Relaxed structures from a DFT study of Co(acac)2 adsorbed on Co/Si-terminated CoSi(100) precovered with 10.2 H per nm²

They can include metastable forms and reference structures, such as a clean host or a free molecule. Learned potentials proposed many of the starting structures, and made any amorphous part.

A slab (C10Co65H30O4Si64, net moment 1.2 μB), relaxed in rev-vdW-DF2 with the first 64 atoms held:
173
Lattice="12.4992 0 0 0 12.4992 0 0 0 32.5" pbc="T T F"
Co 0 2.219 6
Co 6.25 2.219 6
Co 3.125 5.344 6
Co 9.374 5.344 6
Co 0 8.469 6
Co 6.25 8.469 6
Co 3.125 11.594 6
Co 9.374 11.594 6
Si 0.983 0 6.055
Si 7.232 0 6.055
Si 4.107 3.125 6.055
Si 10.357 3.125 6.055
Si 0.983 6.25 6.055
Si 7.232 6.25 6.055
Si 4.107 9.374 6.055
Si 10.357 9.374 6.055
Si 4.687 0.58 6.874
Si 10.937 0.58 6.874
Co 2.468 1.562 6.929
Co 8.718 1.562 6.929
Si 1.562 3.704 6.874
Si 7.812 3.704 6.874
Co 5.593 4.687 6.929
Co 11.842 4.687 6.929
Si 4.687 6.829 6.874
Si 10.937 6.829 6.874
Co 2.468 7.812 6.929
Co 8.718 7.812 6.929
Si 1.562 9.954 6.874
Si 7.812 9.954 6.874
Co 5.593 10.937 6.929
Co 11.842 10.937 6.929
Co 4.687 2.468 8.21
Co 10.937 2.468 8.21
Co 1.562 5.593 8.21
Co 7.812 5.593 8.21
Co 4.687 8.718 8.21
Co 10.937 8.718 8.21
Co 1.562 11.842 8.21
Co 7.812 11.842 8.21
Si 0.58 1.562 8.264
Si 6.829 1.562 8.264
Si 3.704 4.687 8.264
Si 9.954 4.687 8.264
Si 0.58 7.812 8.264
Si 6.829 7.812 8.264
Si 3.704 10.937 8.264
Si 9.954 10.937 8.264
Co 5.344 0 9.139
Co 11.594 0 9.139
Si 3.125 0.983 9.084
Si 9.374 0.983 9.084
Co 2.219 3.125 9.139
Co 8.469 3.125 9.139
Si 0 4.107 9.084
Si 6.25 4.107 9.084
Co 5.344 6.25 9.139
Co 11.594 6.25 9.139
Si 3.125 7.232 9.084
Si 9.374 7.232 9.084
Co 2.219 9.374 9.139
Co 8.469 9.374 9.139
Si 0 10.357 9.084
Si 6.25 10.357 9.084
Co 0.014 2.222 10.419
Co 6.264 2.223 10.414
Co 3.122 5.341 10.429
Co 9.38 5.345 10.422
Co 0.008 8.472 10.423
Co 6.254 8.466 10.412
Co 3.14 11.6 10.413
Co 9.381 11.598 10.426
Si 0.99 0.002 10.494
Si 7.233 0 10.494
Si 4.112 3.125 10.481
Si 10.364 3.134 10.489
Si 0.984 6.254 10.5
Si 7.234 6.255 10.486
Si 4.105 9.379 10.495
Si 10.354 9.385 10.487
Si 4.706 0.557 11.289
Si 10.946 0.569 11.288
Si 1.573 3.687 11.299
Si 7.825 3.689 11.291
Co 5.602 4.682 11.346
Si 4.688 6.809 11.289
Si 10.942 6.816 11.292
Si 1.583 9.949 11.29
Si 7.806 9.934 11.304
Co 5.601 10.916 11.329
Co 2.469 1.556 11.365
Co 8.711 1.559 11.368
Co 11.856 4.685 11.375
Co 2.464 7.806 11.378
Co 8.709 7.807 11.358
Co 11.842 10.943 11.361
Co 10.97 2.447 12.586
Co 4.73 2.458 12.576
Co 7.836 5.576 12.59
Co 4.723 8.684 12.585
Co 10.951 8.716 12.584
Co 1.611 11.82 12.599
Co 7.837 11.821 12.606
Co 1.616 5.558 12.658
Si 0.584 1.499 12.845
Si 3.741 4.595 12.808
Si 9.949 4.633 12.824
Si 0.554 7.792 12.797
Si 9.95 10.883 12.839
Si 6.824 1.498 12.856
Si 6.826 7.769 12.851
Si 3.746 10.86 12.932
Si 3.252 0.879 13.462
Si 9.452 0.895 13.476
Co 2.216 3.015 13.539
Co 8.463 3.045 13.541
Si 0.07 4.006 13.498
Si 6.33 4.013 13.469
Co 5.327 6.161 13.527
Co 11.566 6.192 13.523
Si 9.446 7.141 13.474
Si 3.205 7.157 13.519
Co 2.197 9.309 13.528
Co 8.465 9.282 13.537
Si 0.069 10.277 13.474
Si 6.309 10.29 13.506
Co 5.344 12.379 13.478
Co 11.581 12.424 13.542
H 1.956 6.059 14.117
H 2.478 1.946 14.664
H 8.706 1.956 14.67
H 5.516 5.083 14.656
H 11.842 5.061 14.655
H 2.42 8.22 14.669
H 8.702 8.211 14.675
H 2.397 10.145 14.741
H 11.827 11.342 14.673
H 11.699 0.709 14.796
H 8.558 3.819 14.802
H 5.376 6.897 14.813
H 11.651 6.994 14.769
H 8.516 10.035 14.811
H 5.352 0.221 14.939
H 2.253 3.698 14.854
H 8.583 0.021 16.381
H 6.539 11.352 16.436
H 4.714 8.641 16.523
H 4.356 10.385 16.524
H 9.933 11.374 16.631
C 9.104 11.904 17.126
C 4.658 9.542 17.158
C 6.875 10.734 17.269
C 5.999 9.779 17.794
C 8.174 10.906 17.755
H 9.545 0.052 17.897
H 3.899 9.353 17.928
O 8.68 10.23 18.731
O 6.269 9.027 18.806
Co 7.837 8.965 19.758
O 9.446 8.801 20.627
O 6.957 7.792 20.866
H 11.785 7.624 21.282
C 9.718 8.043 21.631
H 5.91 5.664 21.915
C 7.444 7.157 21.875
C 11.157 8.071 22.068
H 11.487 9.112 22.191
C 8.78 7.234 22.283
C 6.453 6.308 22.621
H 11.312 7.522 23.004
H 9.102 6.642 23.137
H 5.707 6.959 23.104
H 6.935 5.69 23.387
